amorphous Hf2Si2O5N2, reaction Hf-O + HF → Hf-F + H-O of one molecule with one Hf-O bond, at one 2.04 Å bond picked for a low transition state, with the attacked Hf bonded to 2 N and 3 O, and the leaving O to 3 Hf at angles of 100° and 143° to the bond, at the transition state | r2SCAN+rVV10 (remark: a learned potential made the glass; the attacked bond doesn't fully break) | Bader charge of the attacked Hf: 2.55 e | Bader charge of the leaving O: -1.32 e | Bader charge of the molecule's F: -0.78 e | Bader charge of the transferred H: 0.74 e
HfSiO4 glass, reaction Hf-O + H2O → Hf-OH + H-O of one molecule with one Hf-O bond, at one 2.24 Å bond picked as typical, with the attacked Hf bonded to 6 O, and the leaving O to 1 Si and 2 Hf at angles of 104° and 127° to the bond, at the transition state | r2SCAN+rVV10 (remark: a learned potential made the glass; other bonds change too; the attacked bond doesn't fully break) | Bader charge of the attacked Hf: 2.66 e | Bader charge of the leaving O: -1.50 e | Bader charge of the molecule's O: -1.32 e | Bader charge of the transferred H: 0.66 e
HfO2 glass, reaction Hf-O + CH3OH → Hf-OCH3 + H-O of one molecule with one Hf-O bond, at one 2.12 Å bond picked as typical, with the attacked Hf bonded to 6 O, and the leaving O to 4 Hf at angles of 89°, 102° and 137° to the bond, before the molecule comes | r2SCAN+rVV10 (remark: a learned potential made the glass) | Bader charge of the attacked Hf: 2.63 e | Bader charge of the leaving O: -1.33 e
amorphous HfAl2O5, reaction Hf-O + HF → Hf-F + H-O of one molecule with one Hf-O bond, at one 2.29 Å bond picked as typical, with the attacked Hf bonded to 7 O, and the leaving O to 3 Hf at angles of 94° and 103° to the bond, in the product | r2SCAN+rVV10 (remark: a learned potential made the glass; other bonds change too; the molecule falls apart with no barrier) | Bader charge of the attacked Hf: 2.65 e | Bader charge of the leaving O: -1.32 e | Bader charge of the molecule's F: -0.84 e | Bader charge of the transferred H: 0.62 e